DFT results

| Crystal | Symmetry | System | Method | Result |
|---|---|---|---|---|
| Sc4C3 | No. 220 | temperature: 300 | Boltzmann equation in PET-MAD, on a structure that the potential relaxed and DFT didn't | relative weight of the Wigner coherence term in κ_lat at room temperature (BTE with an ML interatomic potential) 7.36 %; fractional four-phonon scattering rate Γ4/Γ_tot of heat-carrying phonons at room temperature from the Boltzmann transport equation (BTE) using an ML interatomic potential 8.3 %; MLIP-BTE mean free path Λ50 at 50% thermal conductivity accumulation at room temperature 22.3 nm; lattice thermal conductivity κa at room temperature (Boltzmann transport, ML potential) 11.31 W/m-K; MLIP-based phonon thermal conductivity in the b direction at room temperature from Boltzmann transport theory 11.31 W/m-K; c-axis phonon thermal conductivity κph at room temperature (Boltzmann transport equation, MLFF) 11.31 W/m-K |
| Ag3TaTe4 | No. 215 | temperature: 900, bands: hse06, carriers: electrons, doping: 19 | AMSET without the carriers' screening of phonons (r²SCAN's bands fitted to HSE06's, with spin-orbit coupling) | thermoelectric power from AMSET for 10¹⁹ electrons/cm³ at 900 K -540 μV K⁻¹; maximum n-type power factor at 900 K (AMSET) 11.4 μW/(cm K²); (S²σ)_max along the best-performing axis (n-type, T = 900 K, AMSET) 11.4 μW/(cm K²); AMSET peak σS² along the most favourable axis divided by σS² along the least favourable axis at equal n-type doping and 900 K 1.0; ZT at optimal n-type doping (T = 900 K, assumed κL) 0.84 |
| Y2VO5 | No. 15 | - | r²SCAN+U | bulk modulus B0 96 GPa |
| ScAl7N8(023) surface | No. 8 | - | r2SCAN meta-GGA | specific surface energy 2.19 J/m2 |
| PtBe2 | No. 70 | - | r2SCAN meta-GGA | bulk modulus B0 196 GPa |
| ZrRuOsSn | No. 216 | temperature: 300 | r²SCAN+rVV10 | largest eigenvalue of κ_lat (r2SCAN, phonon BTE, T = 300 K) 19.42 W/m-K; lattice contribution to the thermal conductivity at room temperature (directional average, single isotope per element, r2SCAN + BTE) 22.45 W/m-K; 4-phonon to total scattering rate ratio for heat-carrying modes (phonon BTE, r2SCAN, 300 K) 6.6 %; Λ50 at room temperature (phonon BTE, r2SCAN) 34.1 nm; phononic thermal conductivity κph parallel to the crystallographic a axis at room temperature from the BTE at the r2SCAN level 19.42 W/m-K; κL along b at room temperature (r2SCAN, phonon BTE) 19.42 W/m-K |
| LiMgGa | P4/nmm | - | r2SCAN meta-GGA | enthalpy of formation -0.15 eV/atom |
| GdMnCu4 | Cmmm | - | r2SCAN meta-GGA | mean atomic volume 15.4 Å³/atom |
| GaAlSi2As2 | No. 156 | - | r²SCAN+rVV10 | enthalpy of formation -0.31 eV/atom |
| Y2TaReB8 | No. 26 | temperature: 300 | Boltzmann equation in r²SCAN | average κL (r2SCAN, 300 K) 37.9 W/m-K; smallest eigenvalue of the κL tensor at room temperature (r2SCAN-BTE) 32.43 W/m-K; ratio of κL in the most conductive direction to that in the least conductive at room temperature (Boltzmann transport, r²SCAN) 1.50; mean relative spectral width of the phonon modes at room temperature from Boltzmann transport theory at the r²SCAN level 0.34 %; relative coherence contribution to the lattice thermal conductivity at room temperature (BTE, r2SCAN) 0.52 % |
| Lu6SeS4 | No. 12 | - | r2SCAN meta-GGA | enthalpy of formation -1.82 eV/atom |
| DyAs | Fm-3m | (100) surface | GGA-PBEsol | specific surface energy 0.80 J/m2 |
| Ba3Ti3O6(BO3)2 | No. 189 | start: r²SCAN, carriers: holes | G0W0 from r²SCAN | single-shot GW effective mass of holes in the lightest direction 2.60 m_e; one-shot GW effective mass of holes in the heaviest direction 15.05 m_e; assured hole DOS mass mdh from single-shot GW 5.46 m_e; hole Fermi-surface complexity factor from one-shot GW 1.6; assured hole complexity factor (G0W0) 1.6 |
| LaAlN2 | No. 14 | - | G0W0 with the Bethe-Salpeter equation (from r²SCAN) | energy of the lowest-lying direct excitonic state at the G₀W₀+BSE level 3.92 eV; calculated exciton binding energy included in the optical gap 0.21 eV |
| Bi8Fe5Cr3O24 | No. 1 | - | r²SCAN+U, at 0 K, by one route | spontaneous polarisation 61.8 μC/cm² |
| C36 TaZn2 | P63/mmc | - | r2SCAN meta-GGA | magnetic moment 0.00 μB per atom |